According to r2SCAN, the (100) surface of ScNi2 [Fd-3m] (ending in Sc over 2 Ni) has a work function Φ of 3.23 eV. At the r2SCAN level, a (111)-oriented surface of TlSm [No. 221] (top layer Tl, then Sm) shows a work function Φ of 3.97 eV. At the r2SCAN level, a (100)-oriented surface of FeHfP [No. 62] (top layer Fe, then P) shows a work function Φ of 4.09 eV. At the r2SCAN level, a (10-10)-oriented surface of LiEu4C3N6I3 [No. 194] (top layer Eu, then EuN4) shows a work function Φ of 2.05 eV. According to r2SCAN+rVV10, a (001)-oriented surface of La4GeSe3 [No. 139] (top layer La2Se2, then La2GeSe) has a work function Φ of 2.41 eV. According to r2SCAN, a (10-11)-oriented surface of Zn5Dy [No. 191] (top layer Zn, then Zn and DyZn2) has a work function Φ of 4.38 eV. At the r2SCAN level, a (001)-oriented surface of Y6C2PSe3 [No. 12] (top layer Y, then Se) shows a work function Φ of 3.49 eV. According to r2SCAN, a (0001)-oriented surface of NiZr2As2 [No. 194] (top layer NiAs, then Zr) has a work function Φ of 5.53 eV. At the r2SCAN level, a (11-2)-oriented surface of Ir2Y5O12 [No. 12] (top layer O, then IrO4) shows a work function Φ of 4.57 eV. According to r2SCAN, the (100) surface of Ho3Pt [Pnma] (ending in Ho over Pt) has a work function Φ of 3.23 eV. According to r2SCAN, a (001)-oriented surface of PtRhSr [No. 74] (top layer 2 Pt, then Sr) has a work function Φ of 4.07 eV. At the r2SCAN level, a (100)-oriented surface of NiSbF [No. 59] (top layer NiSbF, then NiSbF) shows a work function Φ of 4.84 eV. According to r2SCAN, a (110)-oriented surface of V3Ga2MgO8 [No. 12] (top layer V, then Ga) has a work function Φ of 4.20 eV. According to r2SCAN, a (100)-oriented surface of Heusler GaZrNi2 (top layer 2 Ni, then ZrGa) has a work function Φ of 4.51 eV. According to r2SCAN+rVV10, a (001)-oriented surface of Bi3In3Sr2 [No. 47] (top layer Sr, then In) has a work function Φ of 2.63 eV. According to r2SCAN, a (0001)-oriented surface of omega-Zr (top layer 2 Zr, then Zr) has a work function Φ of 3.32 eV. Experiment gives Zr (α, P63/mmc) a work function of 4.05 eV. According to r2SCAN, the (310) surface of MgGa5O8 [F-43m] (ending in 2 O over MgGa3) has a work function Φ of 3.26 eV. According to r2SCAN, a (101)-oriented surface of FeB4 [No. 58] (top layer B, then B and Fe) has a work function Φ of 4.83 eV. According to r2SCAN, a (10-10)-oriented surface of kappa-phase Mo4Hf9Si (top layer half a plane of Hf, then 2 Hf) has a work function Φ of 3.45 eV. At the r2SCAN level, a (111)-oriented surface of AlFeCo2 [No. 225] (top layer Al, then Co) shows a work function Φ of 4.41 eV. According to r2SCAN, the (101) surface of LaNiRuSi2 [I-4m2] (ending in Si over Ru) has a work function Φ of 4.61 eV. At the r2SCAN level, a (001)-oriented surface of SnNiTe [No. 31] (top layer half a plane of Ni, then Sn) shows a work function Φ of 4.46 eV. At the r2SCAN level, a (10-10)-oriented surface of C14 Be2W (top layer half a plane of Be, then 2 Be and W2Be) shows a work function Φ of 4.77 eV. According to r2SCAN, a (100)-oriented surface of L12 Au3Cu (top layer CuAu, then 2 Au) has a work function Φ of 4.88 eV. According to r2SCAN, a (10-10)-oriented surface of C36 Zn2Hf [No. 194] (top layer 2 Zn, then Hf2Zn3) has a work function Φ of 4.18 eV. According to r2SCAN, the (10-11) surface of La9In3C2 [P-3m1] (ending in La6C2 over La3In3) has a work function Φ of 2.93 eV. At the r2SCAN level, a (001)-oriented surface of CoFe3 [No. 123] (top layer 2 Fe, then FeCo) shows a work function Φ of 3.72 eV. At the r2SCAN level, a (010)-oriented surface of Ni3Dy2B6 [No. 65] (top layer 2 B, then Ni3B2) shows a work function Φ of 5.28 eV. At the r2SCAN+rVV10 level, a (001)-oriented surface of Bi2LaBaS6 [No. 14] (top layer Bi (out of BiS), then S, S (out of BiS), Ba, S, LaS, S, Bi, S, S, Bi, S, LaS, S, Ba and BiS) shows a work function Φ of 4.08 eV. According to r2SCAN+rVV10, a (401)-oriented surface of Ge2AsS2 [No. 12] (top layer S, then Ge, S, As, Ge, S and Ge) has a work function Φ of 4.59 eV. According to r2SCAN, a (001)-oriented surface of Al4Ga3MgBa2 [No. 115] (top layer half a plane of Ba, then Al) has a work function Φ of 2.07 eV. At the r2SCAN level, the (10-11) surface of 6H-BaRuO3 [P63/mmc] (ending in BaO over Ba2O6) shows a work function Φ of 3.03 eV.